Formula	Method	Remark	Activation energy for adatom hopping on the upper terrace [eV]	hop barrier for an adatom attached at the step's foot, moving along the step [eV]	Downhill hopping barrier across the step, from the upper edge [eV]	Schwoebel barrier for hopping over the step edge (descent saddle less terrace saddle) [eV]	Step-down diffusion barrier via atomic exchange, relative to the upper-edge site [eV]	Schwoebel barrier for exchange at the step edge (descent saddle less terrace saddle) [eV]
a single Sb adatom at an A step (with a square microfacet) of Au(111)	GGA-PBEsol	the same calculation in r2SCAN+rVV10 missed its lab check on barriers	0.162	0.635	0.506	0.127	0.084	-0.295